Calculated properties

[DFT-r2SCAN] V2FePt2 (C2/m): N(EF) with SOC = 0.89 per eV per atom, SOC-corrected cohesive energy = 5.25 eV atom⁻¹
[DFT-r2SCAN] La4CoPt3 (Pmm2): N(EF) with SOC = 0.67 per eV per atom, SOC-corrected cohesive energy = 5.32 eV atom⁻¹